Calculated properties

CH3 adsorbed on Al-terminated D023-ZrAl3(110); optB88-vdW//rev-vdW-DF2 (remark: the same calculation in rev-vdW-DF2 missed its lab check on binding energies); Gibbs free energy change on adsorption (harmonic) at 200 °C and 10 Pa: -1.03 eV; Gibbs free energy change on adsorption (harmonic) at 300 °C and 10 Pa: -0.81 eV; Gibbs free energy change on adsorption (harmonic) at 400 °C and 10 Pa: -0.59 eV
HCN adsorbed on the Rh(100) surface; r2SCAN+rVV10//rev-vdW-DF2 (remark: the same calculation in rev-vdW-DF2 missed its lab check on binding energies); Gibbs free energy change on adsorption (harmonic) at 200 °C and 10 Pa: -1.23 eV; Gibbs free energy change on adsorption (harmonic) at 300 °C and 10 Pa: -0.97 eV; Gibbs free energy change on adsorption (harmonic) at 400 °C and 10 Pa: -0.72 eV
AlH2(N(CH3)2) on the Al-terminated NiAl(100) surface; optB88-vdW//rev-vdW-DF2 (remark: the same calculation in rev-vdW-DF2 missed its lab check on binding energies); Gibbs free energy change on adsorption (harmonic) at 200 °C and 10 Pa: -1.59 eV; Gibbs free energy change on adsorption (harmonic) at 300 °C and 10 Pa: -1.29 eV; Gibbs free energy change on adsorption (harmonic) at 400 °C and 10 Pa: -1.00 eV
Cl adatom on Al-terminated Ni2Al3(10-11); r2SCAN+rVV10//rev-vdW-DF2 (remark: the same calculation in rev-vdW-DF2 missed its lab check on binding energies); Gibbs free energy change on adsorption (harmonic) at 200 °C and 10 Pa: -3.47 eV; Gibbs free energy change on adsorption (harmonic) at 300 °C and 10 Pa: -3.27 eV; Gibbs free energy change on adsorption (harmonic) at 400 °C and 10 Pa: -3.07 eV
adsorbed RuCl2(CO)3 on Al/Ru-terminated RuAl(110); optB88-vdW//rev-vdW-DF2 (remark: the same calculation in rev-vdW-DF2 missed its lab check on binding energies); Gibbs free energy change on adsorption (harmonic) at 200 °C and 10 Pa: -3.16 eV; Gibbs free energy change on adsorption (harmonic) at 300 °C and 10 Pa: -2.84 eV; Gibbs free energy change on adsorption (harmonic) at 400 °C and 10 Pa: -2.53 eV